At the HSE level, stannite-type Cu<sub>2</sub>GeTe<sub>4</sub>Zn shows a calculated E<sub>LUMO</sub> − E<sub>HOMO</sub> of 0.405 eV.